r2SCAN+SOC gives Pd5Zn4Al(110) (P4/mmm, no. 123) (6.6 Å slab) a work function φ of 4.75 eV. DFT-r2SCAN predicts that KPbBi(10-10) (P63mc, no. 186) (12.1 Å slab) has a work function φ of 3.39 eV. DFT-PBEsol gives Sc3PdO(110) (Cmcm, no. 63) (6.4 Å slab) a work function φ of 2.87 eV. DFT-PBEsol predicts that a (001) film of CrRh2 (about 11 Å thick, with W for the outermost Cr) has a work function φ of 5.09 eV. r2SCAN+SOC predicts that Ba3Mg2Zn(101) (P4/mmm, no. 123) (11.7 Å slab) has a work function φ of 2.59 eV. DFT-PBEsol predicts that IrPt3Sb8(0001) (R-3, no. 148) (11.2 Å slab) has a work function φ of 4.52 eV. DFT-r2SCAN gives rocksalt CeN(110) (7.1 Å slab) a work function φ of 2.30 eV. DFT-HSE06 predicts that Hf2ZrTiN2(010) (Amm2, no. 38) (7.5 Å slab) has a work function φ of 3.60 eV. DFT-HSE06 predicts that the (11-20) surface of ScZrPSe (R3m) (9.2 Å film) has a work function φ of 3.38 eV. r2SCAN+D3(BJ) gives Y5PtSe4(100) (I4/mmm, no. 139) (4.0 Å slab) a work function φ of 3.14 eV. DFT-HSE06 predicts that Y3Ru2Au(110) (P4/mmm, no. 123) (4.8 Å slab) has a work function φ of 2.86 eV. HSEsol gives Cu2Al5(110) (I4/mmm, no. 139) (9.9 Å slab) a work function φ of 4.52 eV. DFT-PBEsol predicts that the (010) surface of Ta5Mo (Cmmm) (6.9 Å film) has a work function φ of 4.89 eV. DFT-r2SCAN predicts that NiCu4Al5(101) (P4/mmm, no. 123) (8.7 Å slab) has a work function φ of 4.43 eV. HSE12 predicts that YNb2Ru3(110) (P4/mmm, no. 123) (8.9 Å slab) has a work function φ of 4.12 eV. vdW-DF predicts that YTaAl(100) (P4/nmm, no. 129) (6.1 Å slab) has a work function φ of 2.93 eV.